Simulation summary

Q: What does DFT-r2SCAN give for an In atom (neighbours O at 2.07, 2.13, 2.18 and 2.19 Å; H at 1.86 Å; nearest metal In at 3.18 Å; 1.86 Å from the defect) at an O vacancy holding two H (charge +2; as one H on metal and a hydroxyl; the missing O was bonded to 3 In; nearest metals In at 2.0 Å, In at 2.1 Å, In at 2.3 Å, Zn at 3.4 Å and In at 3.6 Å) in amorphous oxide of In and Zn in the atomic ratio 5:1 (remark: not checked against measurements; a learned potential made the glass; without the cell's charged background, about 0.2 eV higher per unit of positive charge; with the core hole its sign may differ)?
A: The initial-state chemical shift of the In 1s binding energy from its mean in the defect-free film is 0.72 eV and the initial-state In 1s core-level shift (CLS) from the same atom's binding energy in the pristine structure is 0.57 eV.

Task: estimate the r2SCAN-D4/SMD//B3LYP-D4 result for Si-H bond scission in Si(SiH₃)F₂-H by HF plus H₃O⁺ in aqueous solution (model of silicon) (explicit solvation by 3 extra waters, 1 molar etchant in preassociated form, associative channel) (remark: this method missed its lab check; the change with temperature is unreliable).
Answer: log10 of the Eyring rate constant per bond (s⁻¹) at 80 °C and 1 M preassociated etchant 4.1

Q: What does r2SCAN+rVV10 give for Nd-doped, O-deficient tetragonal ZrO₂ (P42/nmc) with Nd on 6.25% of cation sites and compensating vacancies on 1.56% of O sites (film constrained in plane to the (001) net of the polar phase, biaxially strained by -2%, own lowest-energy orientation, alloy modeled by one Zr₃₀Nd₂O₆₃ SQS)?
A: The crystal volume per cation-sublattice site is 33.71 Å³ and the mean of the two in-plane normal stresses (positive in tension) is -3.6 GPa.

Q: What does r2SCAN on HSE06 geometries give for the complex formed by a missing gallium atom and a manganese substitutional on gallium (VGa–MnGa) in α-gallium nitride (charge +2, spin 5/2, about Cs symmetry, nucleus: Ga with 4 N at 1.93 to 1.95 Å, 5.17 Å from the atom with the most spin) (remark: a state with opposed spins is lower; the ground state is unsure)?
A: The C_Q(⁶⁹Ga) is 10.6 MHz and the site spin magnetisation (Voronoi-cell integration) is -0.006 electrons.

Q: What does r2SCAN+rVV10 give for monoclinic (P21/c) ZrO2 with Sn on 6.25% of the cation sites (clamped to the polar phase's (111) plane at -2% biaxial strain, in its own lowest orientation, one quasi-random Zr30Sn2O64 cell) (remark: not checked against measurements; the monoclinic phase is strongly distorted)?
A: The ε_r^S (static, mean) is 22.3, the static out-of-plane κ at fixed strain, long axis ≈55° and twofold axis ≈55° from the film normal, normal within its acute angle is 21.0, the ⟨ε_∞⟩ is 4.84, the lowest principal static dielectric constant at constant strain is 16.2, the intermediate principal static dielectric constant at constant strain is 21.9 and the maximum principal value of the clamped static dielectric tensor (constant strain) is 28.9.

Task: estimate the r2SCAN+rVV10 result for the reaction Ga(acac)* + F* + Hacac(g) → Ga(acac)2* + HF(g) at a top Ga atom (originally bonded to 6 F) on GaF3(01-12) at its sixfold site (2.01 nm² cell) (remark: not checked against measurements; a state may be metastable).
Answer: reaction energy of the ligand's uptake -0.46 eV

Q: What does HSE06 on r2SCAN+rVV10 geometries give for cubic zinc blende Zn₀.₆₇Mg₀.₃₃O with Se replacing 2.08% of the anions (zero external stress, random alloy modelled by one Zn₃₂Mg₁₆O₄₇Se SQS) (remark: not checked against measurements)?
A: The valence band top measured from that of the wurtzite phase, using anion alignment is 0.06 eV and the conduction-band offset relative to the wurtzite phase, aligned at the anions is -0.12 eV.

Task: estimate the DFT-r2SCAN result for an O atom (bonded to 3 In and 1 Zn; 3.39 Å from the defect) at an O vacancy with two H 4.1 and 4.2 Å away (charge 0; as two H on metals; the missing O was bonded to 4 In; the metals nearest to the vacant site are In at 2.3 Å, In at 2.6 Å, In at 2.6 Å, In at 2.8 Å and Zn at 3.0 Å) in amorphous In-Zn oxide (In:Zn = 1:2) (remark: such values missed their lab check; a learned potential made the glass).
Answer: oxygen-17 quadrupolar coupling C_Q 2.31 MHz and EFG tensor asymmetry 0.73